{"formula": "Pd-Ag-Au compound PdAg2Au", "sg": "#123", "xc": "r2SCAN", "λ_dip (reflectance) [nm]": 470, "reflectance at the dip minimum [%]": 46}
{"formula": "Ca2MgGaN (calcium magnesium gallium nitride)", "sg": "#123", "xc": "r2SCAN", "λ_dip (reflectance) [nm]": 520, "reflectance at the dip minimum [%]": 26}
{"formula": "Pd4La3Ge2Si2", "sg": "#71", "xc": "r2SCAN", "λ_dip (reflectance) [nm]": 530, "reflectance at the dip minimum [%]": 36}
{"formula": "W-Mn-Ru-Ga compound WMnRuGa", "sg": "#216", "xc": "r2SCAN", "λ_dip (reflectance) [nm]": 460, "reflectance at the dip minimum [%]": 59}
{"formula": "Ti5Te (titanium telluride)", "sg": "#189", "xc": "r2SCAN", "λ_dip (reflectance) [nm]": 530, "reflectance at the dip minimum [%]": 55}
{"formula": "Mg-Pt-Ag compound Mg2PtAg", "sg": "#123", "xc": "r2SCAN", "λ_dip (reflectance) [nm]": 500, "reflectance at the dip minimum [%]": 62}
{"formula": "SrGa2Si2 (strontium gallium silicide)", "sg": "#164", "xc": "r2SCAN", "λ_dip (reflectance) [nm]": 570, "reflectance at the dip minimum [%]": 43}
{"formula": "Sc-Mg-Au-Zn compound ScMg2Au2Zn2", "sg": "#166", "xc": "r2SCAN", "λ_dip (reflectance) [nm]": 430, "reflectance at the dip minimum [%]": 43}
{"formula": "Sc-Ru-Sn compound Sc2RuSn", "sg": "#123", "xc": "r2SCAN", "λ_dip (reflectance) [nm]": 480, "reflectance at the dip minimum [%]": 49}
{"formula": "Mg-Ag-Zn compound MgAg3Zn3", "sg": "#176", "xc": "r2SCAN", "λ_dip (reflectance) [nm]": 480, "reflectance at the dip minimum [%]": 54}
{"formula": "NbWPd6", "sg": "Pmm2", "xc": "r2SCAN", "λ_dip (reflectance) [nm]": 620, "reflectance at the dip minimum [%]": 57}
{"formula": "ScCu5Al2", "sg": "P4/mmm", "xc": "r2SCAN", "λ_dip (reflectance) [nm]": 480, "reflectance at the dip minimum [%]": 46}